{"compound": "Ti3PtN", "space_group": "R-3c", "method": "r²SCAN", "absorption of a small sphere in water (400 to 700 nm) [μm²/μm³]": 13, "absorption of a small sphere in water (700 to 1350 nm) [μm²/μm³]": 5.0}
{"compound": "Ta3Cu", "space_group": "Cmmm", "method": "r²SCAN", "absorption of a small sphere in water (400 to 700 nm) [μm²/μm³]": 17, "absorption of a small sphere in water (700 to 1350 nm) [μm²/μm³]": 3.1}
{"compound": "KPaTiO5", "space_group": "C2/c", "method": "r²SCAN", "field gradient Vzz (K) [×10²¹ V/m²]": 2.83, "field gradient's asymmetry (K)": 0.67, "quadrupole coupling size (K) [MHz]": 4.13, "highest NQR line (K) [MHz]": 2.21, "field gradient Vzz (Pa) [×10²¹ V/m²]": 21.3, "field gradient's asymmetry (Pa)": 0.63}
{"compound": "BaMgHF3", "space_group": "Cmcm", "method": "r²SCAN", "electron density of states mass [m_e]": 2.5, "effective density of conduction states at 300 K [per cm³]": 9.6e+19, "distance to the next conduction band [eV]": 0.58, "hole mass [m_e]": 1.8, "hole density of states mass [m_e]": 2.9, "effective density of valence states at 300 K [per cm³]": 1.3e+20}
{"compound": "EuMgF4", "space_group": "Cmcm", "method": "r²SCAN", "computed least direct gap [eV]": 0.78}
{"compound": "C15H19NO4S", "space_group": "P21", "method": "r²SCAN+rVV10", "electrons per atom (filled shells, N 2p)": 3.3, "band centre from the valence band top (filled shells, N 2p) [eV]": -5.00, "electrons per atom (filled shells, S 3p)": 4.0, "band centre from the valence band top (filled shells, S 3p) [eV]": -2.18}
{"compound": "Sc4Pd2CuIn", "space_group": "R-3m", "method": "r²SCAN", "states at the Fermi level [per eV per atom]": 0.60}
{"compound": "Rb2HgPdCl6", "space_group": "I4/mmm", "method": "r²SCAN+rVV10", "electron density of states mass [m_e]": 1.7, "effective density of conduction states at 300 K [per cm³]": 5.6e+19, "distance to the next conduction band [eV]": 2.17, "hole mass [m_e]": 0.96, "hole density of states mass [m_e]": 1.9, "effective density of valence states at 300 K [per cm³]": 6.5e+19}
{"compound": "V5Al2C3", "space_group": "R-3m", "method": "r²SCAN", "plasma frequency [eV]": 3.44, "rms Fermi velocity [×10⁵ m/s]": 3.24, "resistivity times mean free path [×10⁻¹⁶ Ω m²]": 15.5, "lowest plasma frequency [eV]": 1.28, "highest plasma frequency [eV]": 4.12, "resistivity times mean free path along best axis [×10⁻¹⁶ Ω m²]": 11.2}
{"compound": "EuUO4", "space_group": "R-3m", "method": "r²SCAN", "sizes of spin moments (with spin-orbit coupling, Eu) [μB]": 6.21, "sizes of spin moments (with spin-orbit coupling, U) [μB]": 0.57, "net spin moment (with spin-orbit coupling) [μB per formula unit]": 6.92}
{"compound": "Sr2Pt4AuIn3", "space_group": "P-4m2", "method": "r²SCAN", "bulk modulus [GPa]": 93}
{"compound": "Sr6Se5S", "space_group": "C2/m", "method": "r²SCAN+rVV10", "bulk over shear modulus": 1.51, "longitudinal sound speed [km/s]": 4.52, "transverse sound speed [km/s]": 2.68, "mean sound speed [km/s]": 2.97, "Debye temperature [K]": 285, "minimum lattice thermal conductivity [W/(m K)]": 0.57}
{"compound": "Sr2InZrO6", "space_group": "P21/c", "method": "r²SCAN", "volume [Å³ per atom]": 14.0}
{"compound": "TiNbInC", "space_group": "P-6m2", "method": "r²SCAN", "elastic constant (C11) [GPa]": 297, "elastic constant (C12) [GPa]": 98.5, "elastic constant (C13) [GPa]": 88.0, "elastic constant (C33) [GPa]": 276, "elastic constant (C44) [GPa]": 105}
{"compound": "Nb5Ga3", "space_group": "I4/mcm", "method": "r²SCAN", "permittivity at 633 nm (ε1)": 5.9, "permittivity at 633 nm (ε2)": 23}
{"compound": "Cs2PbPdCl6", "space_group": "Fm-3m", "method": "r²SCAN+rVV10", "energy of formation [eV per atom]": -1.61}